DFT results

r2SCAN+rVV10 run on Si0.5Ge0.5(100) slab with one Si-bound OH and one Ge-bound H per dimer, alternating between the two sides of the row, surface Si atom (bonded to H, Si and 2 Ge; 1.6 Å below the adsorbate-free surface's top heavy atom) beside reacted SiHMe3 (split into C3H10OSi (with OH from the slab, with no bond to the surface) and H (on Si)), coverage 0.82 per nm² (remark: one random arrangement of the alloy; other products may be lower) finished: bond length d(Si-H) = 1.49 angstrom, bond distance R(Si–Si) = 2.36 angstrom, shortest Si-Ge bond distance = 2.40 angstrom, longest Si–Ge bond length = 2.44 angstrom
r2SCAN+rVV10 run on clean c-TaN(100) with a distorted structure, Si atom (bonded to H and 3 C) of intact adsorbed SiHMe3, coverage 0.65 per nm² (remark: the thin slab distorts; the surface is metastable, as it has a lower form; at best metastable, as a reacted form is lower) finished: bond length d(Si-H) = 1.51 angstrom, bond length d(Si-C) = 1.86 angstrom, height h above the top non-H atom of the adsorbate-free slab = 2.6 angstrom